Computed values

| Formula | Case | Theory | Remark | Transition-state energy relative to that on the clean surface, both referenced to the gas phase [eV] |
|---|---|---|---|---|
| reaction Ir(CH2CHCHCH2)(Cp)* → Ir(CH2CHCHCH2)* + (Cp)* on Ir(211) precovered with 7.7 NH per nm² | 1.82 nm² cell | optB88-vdW//rev-vdW-DF2 | the same calculation in rev-vdW-DF2 missed its lab check on clean surfaces' barriers; the clean surface was searched harder than the layer; the clean surface's value is doubtful | 3.69 |
| HCOOH(ad) → CHOH(ad) + O(ad) on Cp/Ru(0001) (Cp precoverage 1.9 × 10¹⁴ cm⁻²) | 1.59 nm² cell | rev-vdW-DF2 | this method missed its lab check on clean surfaces' barriers; the clean surface's cell may differ in width | 0.21 |